DFT results

Task: estimate the PET-MAD-S 1.6 (machine-learned potential) result for Mg3BN3 (P4/mmm).
Answer: C44 18.00 GPa, Poisson's ratio ν_H in the Hill approximation 0.315, v_L (polycrystal) 8.148 km s⁻¹, shear sound speed (polycrystalline) 4.236 km s⁻¹ and θ_D from the mean sound velocity 640.5 K

Task: estimate the BEEF-vdW result for CaZrV₂O₈ (I-4m2).
Answer: C44 41.28 GPa, Poisson's ratio ν_H in the Hill approximation 0.324, v_L (polycrystal) 7.103 km s⁻¹, shear sound speed (polycrystalline) 3.627 km s⁻¹ and θ_D from the mean sound velocity 513.3 K

Task: estimate the SevenNet-l3i5 (machine-learned potential) result for Fe₁₁Co (P-6m2).
Answer: C44 100.2 GPa and Poisson's ratio ν_H in the Hill approximation 0.251

Q: What does MACE-MPA-0 (machine-learned potential) give for ScCo₄Sb₂ (P4₂/mnm)?
A: The C44 is 71.10 GPa, the Poisson's ratio ν_H in the Hill approximation is 0.342, the v_L (polycrystal) is 5.074 km s⁻¹, the shear sound speed (polycrystalline) is 2.486 km s⁻¹ and the θ_D from the mean sound velocity is 335.5 K.

Task: estimate the DFT (PBEsol) result for BeAg2Cl4 (I-42m).
Answer: C44 5.80 GPa, Γ-point frequency of the computational cell's topmost phonon branch 548.4 cm^-1, Poisson's ratio ν_H in the Hill approximation 0.417, v_L (polycrystal) 2.680 km s⁻¹, shear sound speed (polycrystalline) 1.013 km s⁻¹ and θ_D from the mean sound velocity 117.5 K

Q: What does SevenNet-0 (machine-learned potential) give for Sc₂NiAl₄Si₂ (I4/mmm)?
A: The C44 is 26.05 GPa, the Poisson's ratio ν_H in the Hill approximation is 0.374, the v_L (polycrystal) is 6.478 km s⁻¹, the shear sound speed (polycrystalline) is 2.905 km s⁻¹ and the θ_D from the mean sound velocity is 382.5 K.

Q: What does SevenNet-l3i5 (machine-learned potential) give for Sc₃RhCu₂ (P-3m1)?
A: The C44 is 32.09 GPa, the Poisson's ratio ν_H in the Hill approximation is 0.366, the v_L (polycrystal) is 5.044 km s⁻¹, the shear sound speed (polycrystalline) is 2.319 km s⁻¹ and the θ_D from the mean sound velocity is 301.5 K.

Q: What does MACE-MPA-0 (machine-learned potential) give for Mo2RhNi (I4/mmm)?
A: The C44 is 147.9 GPa, the Poisson's ratio ν_H in the Hill approximation is 0.313, the v_L (polycrystal) is 6.164 km s⁻¹, the shear sound speed (polycrystalline) is 3.217 km s⁻¹ and the θ_D from the mean sound velocity is 443.6 K.

Task: estimate the MACE-MPA-0 (machine-learned potential) result for Pt₇AlGe₂ (I4/mmm).
Answer: C44 68.43 GPa, Poisson's ratio ν_H in the Hill approximation 0.362, v_L (polycrystal) 4.172 km s⁻¹, shear sound speed (polycrystalline) 1.940 km s⁻¹ and θ_D from the mean sound velocity 257.5 K

Task: estimate the EAM (force field) result for Ta₈Ag (I4/mmm).
Answer: C44 81.44 GPa, Poisson's ratio ν_H in the Hill approximation 0.335, v_L (polycrystal) 4.018 km s⁻¹, shear sound speed (polycrystalline) 2.000 km s⁻¹ and θ_D from the mean sound velocity 254.4 K

Q: What does PET-OMat-S (machine-learned potential) give for Co₂Pt₂Cu₃ (R3m)?
A: The C44 is 56.54 GPa and the Poisson's ratio ν_H in the Hill approximation is 0.320.

Task: estimate the MACE-MPA-0 (machine-learned potential) result for NiCuAl2 (R3m).
Answer: C44 45.13 GPa, Poisson's ratio ν_H in the Hill approximation 0.343, v_L (polycrystal) 5.615 km s⁻¹, shear sound speed (polycrystalline) 2.745 km s⁻¹ and θ_D from the mean sound velocity 385.2 K